First-principles data

With r2SCAN, we obtain for bulk GaN (P63mc) in which arsenic occupies 2.78% of the nitrogen positions (impurity density 1.2×10²¹ cm⁻³) (neutral dopants in a periodic supercell, lattice constants fixed at the undoped r2SCAN values, 3m site symmetry) (remark: not checked against measurements) a mean nearest-neighbor distance of As of 2.238 Å, a shortest nearest-neighbor distance of As of 2.232 Å, a longest nearest-neighbor distance of As of 2.254 Å, a displacement of As from the lattice site of 0.05 Å and a mean nearest-neighbor distance of the replaced atom in the undoped host of 1.948 Å.